Simulation summary

Formula	Symmetry	Case	Theory	Heat of formation [eV atom⁻¹]
Y2SeSF2	P2/c	superlattice with a 2 + 2 repeat	PBEsol	-2.91
FeCoRuGe	P3m1	3 + 3 superlattice	PBEsol	-0.14
Co2Zn2SnGe	Amm2	superlattice with a 1 + 1 repeat	r2SCAN	0.02
CrFeSiGe	P4/mmm	2 + 2 superlattice	PBEsol	-0.13